Calculated properties

At the r2SCAN+rVV10 level, the KCl(100) [Fm-3m]/Ca2PI(0001) [R-3m] interface, coincidence cell 2 shows a work of separation of 0.118 J/m², a shortest distance across of 3.45 Å and an interface dipole of -0.0913 eV.